Simulation summary

compound & space group & case & functional & remark & result & experiment \\
\hline
Sc₄Pt₃ intermetallic & #166 & - & r2SCAN & - & phonon-limited basal-plane resistivity at room temperature 28.11 micro-ohm cm; c-axis electron-phonon resistivity at room temperature 30.51 micro-ohm cm; electron-phonon coupling strength λ 0.231; electron mean free path (EMFP) at room temperature 8.949 nm & - \\
Ta₅MoN₆ (tantalum molybdenum nitride) & #189 & - & r2SCAN & - & phonon-limited basal-plane resistivity at room temperature 27.24 micro-ohm cm; c-axis electron-phonon resistivity at room temperature 35.06 micro-ohm cm; electron-phonon coupling strength λ 0.280; electron mean free path (EMFP) at room temperature 9.404 nm & - \\
Nb2PtAl3 & P63/mmc & on the lattice of Nb2NiAl3 & PBEsol & - & phonon-limited basal-plane resistivity at room temperature 28.80 micro-ohm cm; c-axis electron-phonon resistivity at room temperature 6.781 micro-ohm cm; electron-phonon coupling strength λ 0.135; electron mean free path (EMFP) at room temperature 19.32 nm & - \\
SrZnPt₂Sn intermetallic & #119 & - & r2SCAN & - & phonon-limited basal-plane resistivity at room temperature 13.70 micro-ohm cm; c-axis electron-phonon resistivity at room temperature 20.87 micro-ohm cm; electron-phonon coupling strength λ 0.453; electron mean free path (EMFP) at room temperature 8.510 nm & - \\
CMoN₅Ta₅ & #156 & - & r2SCAN & - & phonon-limited basal-plane resistivity at room temperature 36.13 micro-ohm cm; c-axis electron-phonon resistivity at room temperature 4002 micro-ohm cm; electron-phonon coupling strength λ 0.252; electron mean free path (EMFP) at room temperature 4.875 nm & - \\
WMo₂ intermetallic & #123 & on the lattice of TaMo2 & PBEsol & - & phonon-limited basal-plane resistivity at room temperature 6.805 micro-ohm cm; c-axis electron-phonon resistivity at room temperature 7.218 micro-ohm cm; electron-phonon coupling strength λ 0.393; electron mean free path (EMFP) at room temperature 11.82 nm & - \\
ZrPd₃ intermetallic & #139 & - & r2SCAN & - & phonon-limited basal-plane resistivity at room temperature 9.841 micro-ohm cm; c-axis electron-phonon resistivity at room temperature 9.300 micro-ohm cm; electron-phonon coupling strength λ 0.158; electron mean free path (EMFP) at room temperature 18.40 nm & - \\
SrAl2H2 & P-3m1 & on the lattice of SrGa2H2 & r2SCAN & doubtful & phonon-limited basal-plane resistivity at room temperature 23.32 micro-ohm cm; c-axis electron-phonon resistivity at room temperature 31.45 micro-ohm cm; electron-phonon coupling strength λ 0.091; electron mean free path (EMFP) at room temperature 34.58 nm & - \\
Ir₂NiSi₆ (iridium nickel silicide) & #164 & on the lattice of Co2NiSi6 & PBEsol & - & phonon-limited basal-plane resistivity at room temperature 15.44 micro-ohm cm; c-axis electron-phonon resistivity at room temperature 30.97 micro-ohm cm; electron-phonon coupling strength λ 0.531; electron mean free path (EMFP) at room temperature 8.134 nm & - \\
Ba2PtCuSb2 & P-6m2 & - & PBEsol & doubtful & phonon-limited basal-plane resistivity at room temperature 35.23 micro-ohm cm; electron-phonon coupling strength λ 0.524 & - \\
CdAg intermetallic & #141 & on the lattice of AuAg & r2SCAN & - & phonon-limited basal-plane resistivity at room temperature 3.166 micro-ohm cm; c-axis electron-phonon resistivity at room temperature 3.413 micro-ohm cm; electron-phonon coupling strength λ 0.255; electron mean free path (EMFP) at room temperature 27.86 nm & unstrained CdAg (Pm-3m): resistivity 6.6 μΩ cm (298 K) \\
SrPdGa₃ intermetallic & #107 & - & r2SCAN & - & phonon-limited basal-plane resistivity at room temperature 15.55 micro-ohm cm; c-axis electron-phonon resistivity at room temperature 19.85 micro-ohm cm; electron-phonon coupling strength λ 0.493; electron mean free path (EMFP) at room temperature 7.926 nm & - \\